Within DFT-r2SCAN, neutral V_Ni in Ca6Ni2Ag (Immm, #71) (site 4g at 0 0.12 0, Ni-rich) is found to have a formation energy of 0.2 eV.